First-principles data

We ran HSE06 on r²SCAN geometries on a Zn atom (bonded to 5 O; to 4 O without the defect; 3.83 Å from the defect) at interstitial H (charge -1; as H on metal; nearest metals Zn at 1.8 Å, In at 1.9 Å, Zn at 2.5 Å, In at 3.4 Å and Zn at 3.5 Å) in a-InGaZnO₄ model prepared by cooling at 3 K/ps (remark: such values missed their lab check; a learned potential made the glass; usually not the lowest form at this charge; includes a lasting rearrangement of the glass) and found that its zinc-67 quadrupolar coupling C_Q is 26.1 MHz. When a Zn atom (bonded to 4 O; to 5 O without the defect; 3.95 Å from the defect) at an O vacancy (charge +2; the missing O was bonded to 2 In and 2 Zn; nearest metals In at 1.8 Å, Zn at 2.2 Å, Zn at 2.5 Å, In at 2.9 Å and Zn at 3.2 Å) in amorphous ternary oxide containing indium and zinc in a mole ratio of 1 to 5 is calculated with LAK on r²SCAN geometries (remark: such values missed their lab check; a learned potential made the glass), the zinc-67 quadrupolar coupling C_Q is 23.3 MHz. We ran HSE06 on r²SCAN geometries on a Zn atom (bonded to 4 O; to 3 O without the defect; 2.46 Å from the defect) at interstitial H (charge -1; as a hydroxyl; nearest metals Ga at 2.4 Å, Zn at 2.5 Å, Ga at 2.8 Å, Ga at 2.9 Å and In at 3.0 Å) in amorphous In-Ga-Zn-O (In:Ga:Zn = 4:2:3) (remark: such values missed their lab check; a learned potential made the glass; it may ionize in a larger cell; metals trap two of the electrons, and in HSE06 such forms are almost never as stable as charge +1; includes a lasting rearrangement of the glass) and found that its zinc-67 quadrupolar coupling C_Q is -28.4 MHz. When a Zn atom (bonded to 4 O; 2.39 Å from the defect) at an O vacancy holding one H (charge +1; as H on metal; the missing O was bonded to 1 In and 3 Zn; nearest metals Zn at 1.9 Å, Zn at 2.0 Å, In at 2.3 Å, Zn at 2.4 Å and Zn at 3.1 Å) in amorphous ternary oxide containing indium and zinc in a mole ratio of 1 to 3 is calculated with r²SCAN (remark: such values missed their lab check; a learned potential made the glass), the zinc-67 quadrupolar coupling C_Q is 40.1 MHz and the electric-field-gradient (EFG) asymmetry η is 0.64.